Within LDA, orthorhombic Zr2TaNbN4 (Pmm2) (+2% (001) biaxial strain) is found to have a DOS near E_F (about ±0.2 eV) of 0.336 states/eV per atom.

Within GGA-PBE, orthorhombic BAl3P2As2 (Pmm2) is found to have a cell volume per atom of 19.7 Å^3/atom.

Within r²SCAN, Cu2InScO4 (P-3m1) is found to have a calculated lowest direct bandgap of 1.548 eV.

Within LDA, monoclinic HfVO4 (P21) (spin-restricted) is found to have a calculated band gap E_g of 0.00 eV.

Measurements on Pb0.5Sr0.5TiO3 (alloy) find a refractive index of 2.27 (film, at 532 nm). Within GGA-PBEsol, orthorhombic SrPbTi2O6 (Pmm2) (under biaxial strain of +2.4% in the (100) plane, other dimensions fixed) is found to have a min. optical phonon freq. at Γ (imag. as negative) of -56.78 cm⁻¹, a relative permittivity ε_r (electronic contribution, averaged over directions) of 6.381 and a static refractive index n(0) averaged over directions of 2.526.

tetragonal GeC3 (P-4m2) was studied in rev-vdW-DF2, where its incompressibility equals 248 GPa.

Within GGA-PBE, cubic RuGe (Pm-3m) is found to have an incompressibility of 212 GPa.

trigonal Si4Ge2CSn (P3m1) (P3m1-ordered, unlike-pair fraction 27%) was studied in GGA-PBE, where its E_f equals 0.36 eV per atom.

Within r²SCAN, AgCo (P-6m2) is found to have a min. optical phonon freq. at Γ (imag. as negative) of 84.07 cm⁻¹.

rhombohedral scandium aluminate (R3c) (-1.5% (0001) biaxial strain) was studied in SevenNet-0 (machine-learned potential) (remark: without LO-TO splitting), where its highest-frequency Γ mode without LO–TO splitting equals 712 cm⁻¹.

MgFeO2 (R-3m) (+2% uniaxial strain along [1-100]) was studied in GGA-PBE, where its mean strain normal to the load axis equals -0.531 %.

orthorhombic HZO (Pmmn) (shear strain of +2.25% between the [100] and [001] directions) was studied in HSE06@PBE, where its calculated band gap E_g equals 6.27 eV.

Within MACE-MPA-0 (machine-learned potential), trigonal MnZnSe2 (P3m1) (-1.6% (11-20) biaxial strain) is found to have a strain energy E_s of 2.741 meV/atom and an average of the two in-plane principal stresses (tension taken as positive) of -1.074 GPa.

monoclinic NiCuSe2S2 (P2/m) (ε = +1.5% along [001], all other strain components zero) was studied in optB88-vdW, where its DOS near E_F (about ±0.2 eV) equals 0.548 states/eV per atom.

orthorhombic Y3Pt2Ga9 (Immm) (+0.5% (100) biaxial strain) was studied in GGA-PBE, where its cell volume per atom equals 18.9 Å^3/atom.

rhombohedral InAl2B2N5 (R3m) was studied in GGA-PBEsol, where its calculated lowest direct bandgap equals 0.968 eV.

Within HSE06@PBE, HgZn5Se6 (Pm) (+2% biaxial strain in the (001) plane) is found to have a calculated lowest direct bandgap of 1.558 eV.

tetragonal Ca2TiZrO6 (P4/mmm) (8 GPa) was studied in HSE, where its calculated band gap E_g equals 4.00 eV.

InTe (Fm-3m) (-3% uniaxial strain along [001], other dimensions held) was studied in GGA-PBE, where its DOS near E_F (about ±0.2 eV) equals 0.487 states/eV per atom, its Fermi velocity averaged over the Fermi surface equals 9.241 10⁵ m/s and its stress along the uniaxial loading direction (positive for tension) equals -2.944 GPa.

monoclinic NbTaV2O8 (Pm) (+1% (001) biaxial strain) was studied in GGA-PBE, where its a equals 4.774 Å, its b-axis length equals 3.065 Å, its length of lattice vector c equals 9.362 Å, its ρ equals 6.106 g/cm3, its mean NN distance equals 1.932 Å and its d_min(Ta–first shell) equals 1.893 Å.

Within GGA-PBE, Hf3ZrN2 (Amm2) is found to have a cell volume per atom of 15.7 Å^3/atom.

trigonal GaAlP2 (P3m1) was studied in LDA, where its cell volume per atom equals 20.0 Å^3/atom.

Within PBE+D3, In2AlAs2Sb (Imm2) (-1% uniaxial strain along [001]) (remark: doubtful: the gap is so narrow that the bands may be crossed or inverted) is found to have a calculated lowest direct bandgap of 0.038 eV.

orthorhombic Ti2N2ClBr (Pmm2) was studied in GW (G0W0@PBEsol), where its calculated band gap E_g equals 1.60 eV.